| compound | symmetry | case | theory | theoretical VBM–CBM gap [eV] | measured |
|---|---|---|---|---|---|
| PbC | P-6m2 | - | DFT-r2SCAN | 0.0 | - |
| rutile NbO2 | P42/mnm | - | HSE03 | 0.0 | NbO2 (I41/a): band gap 0.88 eV |
| bixbyite In2O3 | - | - | HSE06@PBE | 2.5 | band gap 2.8 eV (cubic) |
| ordered TlGaSe0.5Te1.5 | Fmm2 | - | rev-vdW-DF2 | 0.2 | - |
| Ru2B3 | P6_3/mmc | - | DFT-PBE | 0.0 | - |
| Pb2SnTiO6 | R3m | - | DFT (LDA) | 2.5 | - |
| KZnLaH6 | P3m1 | - | DFT-PBEsol | 1.3 | - |
| emplectite (CuBiS2) | - | uniaxial strain ε = +3% along [100] | DFT-HSE06 | 1.2 | unstrained CuBiS2 (Pnma): band gap 1.65 eV (approximate value) |
| GaY3N4 | P3m1 | - | DFT-PBE | 0.9 | - |
| Ruddlesden-Popper Sr2HfO4 | - | - | DFT-PBE | 3.7 | - |
| Co2Ni2BiAs3 | Pmm2 | under an applied pressure of 20 GPa | rev-vdW-DF2 | 0.0 | - |
| HfZr2TiO8 | P-4m2 | - | DFT-PBE | 2.3 | - |